{"compound": "CH₃C(CH₂)CH₃ on Si-terminated tetragonal WSi₂(112) with 7.2 preadsorbed N atoms per nm²", "system": "1.24 nm² surface supercell", "method": "r2SCAN+rVV10//rev-vdW-DF2", "remark": "the same calculation in rev-vdW-DF2 missed its lab check on clean surfaces; the surface itself rearranges", "adsorption energy (negative if bound) [eV]": -1.30, "change in adsorption energy from the clean surface (positive if weaker) [eV]": 0.12}
{"compound": "titanium at the coincidence-lattice interface between Rh(111) and the N-terminated (000-1) face of wurtzite-structure AlN", "system": "one impurity atom per 0.75 nm², near-coincidence match of 4:3 surface cells, in-plane rotation 30°, misfit accommodated by straining AlN -0.1% and -0.1%", "method": "r²SCAN", "remark": "not checked against measurements; an idealized interface, with no sites tried inside the AlN; includes a transfer of charge that parted faces wouldn't have", "free-surface segregation energy from a substitutional site in bulk Rh (negative if bound) (solute on the AlN fracture surface) [eV]": -2.77}
{"compound": "non-crystalline Ga-Zn oxide of metal composition Ga:Zn = 2:1", "system": "O atom (bonded to 3 Ga; 3.11 Å from the defect) at interstitial H (charge -1; as a hydroxyl; nearest metals Zn at 2.3 Å, Ga at 2.4 Å, Ga at 2.5 Å, Zn at 2.6 Å and Ga at 3.3 Å)", "method": "r²SCAN", "remark": "not checked against measurements; a learned potential made the glass; it may ionize in a larger cell; metals trap two of the electrons; without the cell's charged background, about 0.2 eV higher per unit of positive charge; with the core hole its sign may differ", "initial-state O 1s binding-energy shift (relative to its element's mean in the defect-free film) [eV]": 0.68, "initial-state O 1s binding-energy shift (relative to the same atom without the defect) [eV]": 0.04}
{"compound": "H/Cu(111) at a coverage of 9.1 atoms/nm²", "system": "recoil ejection of Cu from the surface, kick along the outward normal to Cu, 9 Cu-Cu and 2 Cu-H bonds to the surface, 0.93 Å below the highest atom, 0.66 nm² cell at 0 K, one trajectory at 5.27 eV recoil", "method": "r2SCAN molecular dynamics", "rise of the Cu (at 13.99 fs) [Å]": 0.55, "rise of the Cu (at 27.19 fs) [Å]": 1.06, "rise of the Cu (at 40.39 fs) [Å]": 1.53, "rise of the Cu (at 55.79 fs) [Å]": 2.02, "rise of the Cu (at 73.39 fs) [Å]": 2.51, "rise of the Cu (at 97.59 fs) [Å]": 3.01}
{"compound": "amorphous SiO₂ bearing 2.1 trimethylsiloxy (OSiMe3) groups and 2.1 OH per nm²", "system": "C atom (in C5H10O2; bonded to 4 C) of reacted tBuCOOH (turned into C6H13O2 (with CH3 from the slab, on Si)), adsorbate coverage of 0.69 per nm²", "method": "r2SCAN ΔSCF on r2SCAN+rVV10 geometries", "remark": "not checked against measurements; one small patch, and a learned potential made the glass; the surface is metastable, as it has a lower form; other products may be lower", "core-level C 1s binding-energy shift (relative to C bonded to 4 C in gaseous tBuCOOH) [eV]": -1.64, "initial-state part of the C 1s shift (relative to C bonded to 4 C in gaseous tBuCOOH) [eV]": -0.86, "final-state (screening) part of the C 1s shift (relative to C bonded to 4 C in gaseous tBuCOOH) [eV]": -0.78}
{"compound": "GaAlAs₂ (space group P-4m2) in which Zn replaces 6.25% of the Ga atoms (6.8×10²⁰ cm⁻³)", "system": "ordered-alloy model without spin-orbit coupling, periodic arrangement of neutral dopant atoms, undoped bulk r2SCAN cell dimensions", "method": "TASK on r2SCAN geometries", "remark": "not checked against measurements", "Fermi level below the valence band edge [eV]": 0.185, "Fermi level below the conduction band edge [eV]": 2.165}
{"compound": "H2O adsorbed on Ru(0001) precovered with 6.9 Cl per nm²", "system": "1.02 nm² cell", "method": "RPBE//rev-vdW-DF2", "remark": "the same calculation in rev-vdW-DF2 missed its lab check on clean surfaces", "adsorption energy (negative if bound) [eV]": -0.17, "change in adsorption energy from the clean surface (positive if weaker) [eV]": 0.00}
{"compound": "HfO2 on Si(001)", "system": "Hf atom (bonded to 6 O at 2.06 to 2.42 Å; 2.1 Å from the defect's centre; 6.8 Å into the amorphous HfO2 from the interface) at an O vacancy (charge 0; 5.3 Å into the amorphous HfO2 from the interface) in a stack", "method": "r2SCAN ΔSCF on HSE06 geometries", "remark": "atoms' shifts narrowly missed their lab check; one small model of the interface; the frozen core made Hf's shifts 21% too large in test molecules", "core-level Hf 4f binding-energy shift (relative to the mean line inside the amorphous HfO2 without the defect) [eV]": -0.60}
{"compound": "AlCl₃I* on Al/Cu-terminated η2-CuAl(001), Miller indices in the b < c < a setting", "method": "rev-vdW-DF2", "remark": "some starts fell apart, so it may be short-lived", "shortest bond from adsorbate Al to surface Cu [Å]": 2.31, "shortest bond from adsorbate Al to surface Al [Å]": 3.07, "shortest bond from adsorbate Cl to surface Al [Å]": 2.31, "shortest bond from adsorbate I to surface Al [Å]": 2.83, "longest Al-Cl bond length within the adsorbate [Å]": 2.54, "Al-I bond length within the adsorbate [Å]": 2.75}
{"compound": "h-BN", "space_group": "P6₃/mmc", "system": "nitrogen-on-boron antisite defect neighboring a vacant boron site, at the measured lattice, charge 0, spin 1/2, about Cs symmetry, nucleus: B with 3 N at 1.39 to 1.49 Å, 1.39 Å from the atom with the most spin", "method": "HSE06", "remark": "in a test radical the isotropic part was over 25% off the all-electron value", "principal ¹¹B hyperfine value (smallest in size) [MHz]": 1.78, "principal ¹¹B hyperfine value (middle in size) [MHz]": 4.80, "principal ¹¹B hyperfine value (largest in size) [MHz]": 21.2, "core-polarization part of the isotropic ¹¹B hyperfine coupling [MHz]": -0.01}
{"compound": "SiH₂Cl₂/SrO-terminated tetragonal SrTiO₃(001) (clean)", "system": "undissociated, 0.83 molecules/nm²", "method": "rev-vdW-DF2//r2SCAN+rVV10", "remark": "not checked against measurements; the real surface's reconstruction is left out; a bond of the surface opens", "adsorption energy (negative if bound) [eV]": -2.77}
{"compound": "bare zinc-blende ZnS(110)", "system": "etch step *Zn + *SH + HCl(g) → *Zn-Cl + H2S(g) (HCl turning SH into H2S; once the site has reacted with 1 HCl), 1.22 nm² cell", "method": "RPBE//r2SCAN+rVV10", "remark": "not checked against measurements; a barrierless path may exist; the product is barely a minimum", "reverse barrier (from the adsorbed products) [eV]": 0.01}
{"compound": "CaF₂ (111) surface", "system": "reaction Ca* + 2 F* + CH3OH(g) → Ca vacancy + CaF(OCH3)(g) + HF(g) at a top Ca atom (originally bonded to 7 F), surface unit cell of 1.52 nm²", "method": "rev-vdW-DF2//r2SCAN+rVV10", "remark": "r2SCAN+rVV10 missed its lab check on which materials etch", "overall reaction energy per atom removed [eV]": 6.57}
{"compound": "NbAl3", "space_group": "I4/mmm", "system": "dissolved Rh, rich limits set by the pure elements or spontaneous vacancies, ignoring other compounds", "method": "optB86b-vdW on r2SCAN geometries", "remark": "the same calculation in r2SCAN missed its lab check", "equilibrium activation energy of diffusion by Al vacancies, from its most stable site (Nb-rich) [eV]": 3.52, "equilibrium activation energy of diffusion by Al vacancies, from its most stable site (Al-rich) [eV]": 5.65}
{"compound": "hexagonal La2O3", "space_group": "P-3m1", "system": "Co on La's site, charge +3, spin 5/2, about Cs symmetry, nucleus: La with 6 O at 2.33 to 2.63 Å, 3.56 Å from the atom with the most spin", "method": "HSE06", "remark": "hardly checked against measurements for such a metal; a lower, rearranged state exists; the isotropic part lacks core polarization", "isotropic ¹³⁹La hyperfine coupling a [MHz]": 2.54, "axial ¹³⁹La hyperfine coupling b (A∥ = a + 2b) [MHz]": 1.39}
{"compound": "clean GaN(11-20)", "system": "neutral Sb atom on N's site, 1.14 nm² cell", "method": "rev-vdW-DF2//r2SCAN+rVV10", "remark": "r2SCAN+rVV10 missed its lab check", "segregation energy from the fifth atomic layer to the top atomic layer (negative if favourable) [eV]": -5.89, "segregation energy from the fifth atomic layer to the fourth atomic layer (negative if favourable) [eV]": -0.14}
{"compound": "amorphous In-Ga-Zn-O (In:Ga:Zn = 3:1:2)", "system": "In atom (bonded to 5 O and 1 H; to 5 O without the defect; 1.96 Å from the defect) at an O vacancy holding one H (charge -1; as H on metal; the missing O was bonded to 1 In and 2 Zn; nearest metals Zn at 1.8 Å, In at 1.9 Å, Zn at 1.9 Å, In at 3.1 Å and Ga at 3.5 Å)", "method": "r²SCAN", "remark": "not checked against measurements; a learned potential made the glass; it may ionize in a larger cell; metals trap two of the electrons, and in HSE06 such forms are almost never as stable as charge +1; without the cell's charged background, about 0.2 eV higher per unit of positive charge; with the core hole its sign may differ", "initial-state In 1s binding-energy shift (relative to its element's mean in the defect-free film) [eV]": 0.24, "initial-state In 1s binding-energy shift (relative to the same atom without the defect) [eV]": -0.17}
{"compound": "amorphous In-Ga-Zn-O (In:Ga:Zn = 2:1:3)", "system": "In atom (bonded to 6 O; 3.39 Å from the defect) at an O vacancy (charge +2; the missing O was bonded to 2 In and 2 Zn; nearest metals Zn at 1.8 Å, In at 2.6 Å, Zn at 2.6 Å, In at 2.7 Å and In at 3.4 Å)", "method": "r²SCAN", "remark": "not checked against measurements; a learned potential made the glass; includes a lasting rearrangement of the glass; without the cell's charged background, about 0.2 eV higher per unit of positive charge; with the core hole its sign may differ", "initial-state In 1s binding-energy shift (relative to its element's mean in the defect-free film) [eV]": -0.26, "initial-state In 1s binding-energy shift (relative to the same atom without the defect) [eV]": -0.08}
{"compound": "Be and Ge co-doped wurtzite GaN (4.17% and 4.17% of cation sites, respectively)", "system": "zero stress, single Ga₄₄Be₂Ge₂N₄₈ SQS, lowest-energy unconstrained switching path found, 48 f.u. reversed", "method": "HSE06 on r2SCAN+rVV10 geometries", "computed band gap (at the transition state) [eV]": 3.2}
{"compound": "non-crystalline In-Ga oxide of metal composition In:Ga = 2:1", "system": "Ga atom (with a share of the trapped electrons; neighbours O at 1.80, 1.85 and 1.86 Å; nearest metal In at 2.63 Å; 3.66 Å from the defect) at interstitial H (charge -1; as a hydroxyl; nearest metals In at 2.6 Å, In at 2.6 Å, In at 2.6 Å, Ga at 2.8 Å and In at 2.9 Å)", "method": "r²SCAN", "remark": "not checked against measurements; a learned potential made the glass; it may ionize in a larger cell; metals trap two of the electrons, and in HSE06 such forms are almost never as stable as charge +1; without the cell's charged background, about 0.2 eV higher per unit of positive charge; with the core hole its sign may differ", "initial-state Ga 1s binding-energy shift (relative to its element's mean in the defect-free film) [eV]": -0.04, "initial-state Ga 1s binding-energy shift (relative to the same atom without the defect) [eV]": 0.10}
{"compound": "amorphous InGaZnO₄ with one added Pd atom", "system": "charge +2 e, most stable site in each amorphous cell, cell-averaged", "method": "r²SCAN", "remark": "this method missed its lab check; a learned potential made the glass", "distance from Pd to its nearest atom [Å]": 2.00}
{"compound": "+1.5% in-plane-strained GaN(10-10) with no spectator adsorbates", "system": "reaction NH3(g) + CH3* → NH2* + CH4(g) (exchange with a surface group; the molecule's H atom bonds to the surface group's C atom, and the rest of the molecule stays on the surface) at a surface Ga atom, H bonded to a neighbouring N, A = 1.35 nm² per cell", "method": "HSE06-D3(BJ)//r2SCAN+rVV10", "remark": "not checked against measurements", "adsorption energy before reaction (negative if bound) [eV]": -1.62, "reaction energy (from the separated reactants to the separated products) [eV]": -0.29, "reaction energy (from the separated reactants to the adsorbed products, before desorption) [eV]": -0.21}
{"compound": "SiO2 on 4H-SiC(11-20)", "system": "added Si atom (bonded to 4 Si at 2.15 to 2.16 Å; 6.8 Å into the 4H-SiC from the interface) at Si on C's site (charge 0; 6.8 Å into the 4H-SiC from the interface) in a stack", "method": "PBEsol ΔSCF on HSE06 geometries", "remark": "atoms' shifts narrowly missed their lab check; one small model of the interface; the frozen core made Si's shifts 12% too large in test molecules", "core-level Si 2p binding-energy shift (relative to the mean line inside the 4H-SiC without the defect) [eV]": -2.83, "initial-state part of the Si 2p shift (relative to the mean line inside the 4H-SiC without the defect) [eV]": -2.50, "final-state (screening) part of the Si 2p shift (relative to the mean line inside the 4H-SiC without the defect) [eV]": -0.33}
{"compound": "hydroxylated monoclinic HfO₂(-111) with 2.3 terminal OH and 2.3 bridging OH per nm²", "system": "recoil ejection of O from the surface, 10.97 eV O recoil perpendicular to and away from the surface, site 1.75 Å below the outermost atom, 3 O–Hf surface bonds, cell area 1.31 nm², 0 K, one run", "method": "r2SCAN molecular dynamics", "magnetic moment within the O's atomic spheres (at 4.77 fs) [μB]": 0.00, "magnetic moment within the O's atomic spheres (at 10.07 fs) [μB]": 0.00, "magnetic moment within the O's atomic spheres (at 15.37 fs) [μB]": 0.00, "magnetic moment within the O's atomic spheres (at 23.38 fs) [μB]": 0.68, "magnetic moment within the O's atomic spheres (at 32.38 fs) [μB]": 1.06, "magnetic moment within the O's atomic spheres (at 42.88 fs) [μB]": 1.15}